Computed values

crystal, theory, remark, result
RbDyO2(10-14) (R-3m) on GaP(110) (F-43m), r2SCAN+rVV10, -, work of separation 0.63 J/m²; shortest distance across 1.84 Å; interface dipole -2.05 eV
CaI2(0001) (P-3m1) on InGaP2(100) (P-4m2) [zincblende (110)], r2SCAN+rVV10, -, work of separation 0.21 J/m²; shortest distance across 3.58 Å; interface dipole -0.39 eV
Mo2N(001) (I41/amd) on ErSb(100) (Fm-3m), r2SCAN+rVV10, -, work of separation 2.81 J/m²; shortest distance across 2.29 Å; contact potential -0.41 eV
BeSe(110) (F-43m) on RuAl2(111) (Fddd), r2SCAN+rVV10, -, work of separation 0.60 J/m²; shortest distance across 2.30 Å; interface dipole 0.38 eV
GeTe(11-20) (R3m) on Sc2S3(001) (Fddd), r2SCAN+rVV10, -, work of separation 0.42 J/m²; shortest distance across 2.46 Å; interface dipole 0.09 eV
AgAlO2(10-10) (P63/mmc) on LaOF(100) (P4/nmm), r2SCAN+rVV10, -, work of separation 0.74 J/m²; shortest distance across 2.26 Å; interface dipole 0.34 eV
interface between Pd(111) and BaSO4(100), r2SCAN+rVV10, this method failed a lab check: a work of adhesion's change between two substrates, work of separation 0.55 J/m²; work of adhesion (at most twice the metal's surface energy) 0.55 J/m²; contact angle 135 degrees
NiTe2(0001) (P-3m1) on Sc2S3(001) (Fddd), r2SCAN+rVV10, this method failed a lab check: work of separation, work of separation 0.42 J/m²
LaMg3(111) (Fm-3m) on ZrCl2(0001) (R3m), r2SCAN+rVV10, this method failed a lab check: work of separation, work of separation 0.52 J/m²
KF(100) (Fm-3m) on SrTiN2(001) (P4/nmm), r2SCAN+rVV10, -, work of separation 1.01 J/m²; shortest distance across 2.53 Å; interface dipole -0.98 eV
Fd-3m TiW(100) [bcc (100)] on P4/nmm BaZrN2(001), r2SCAN+rVV10, this method failed a lab check: work of separation, work of separation 1.77 J/m²
P42/mnm IrO2(100) on Pnma MoO3(100), r2SCAN+rVV10, this method failed a lab check: work of separation, work of separation 1.49 J/m²
interface between Ag(111) and NbN(001), r2SCAN+rVV10, -, work of separation 1.65 J/m²; work of adhesion (at most twice the metal's surface energy) 1.65 J/m²; contact angle 71 degrees; spacing 2.66 Å
BiTaO4(010) (Pnna) on Ba3P2O8(0001) (R-3m), r2SCAN+rVV10, -, work of separation 0.71 J/m²; shortest distance across 2.78 Å; interface dipole 0.55 eV
WP2(010) (Cmc21) on Ti8C5(01-15) (R-3m), r2SCAN+rVV10, -, work of separation 3.00 J/m²; shortest distance across 2.39 Å; contact potential 1.19 eV
MoS2(0001) (P63/mmc) on BaF2(111) (Fm-3m), r2SCAN+rVV10, -, work of separation 0.26 J/m²; shortest distance across 2.93 Å; interface dipole 0.20 eV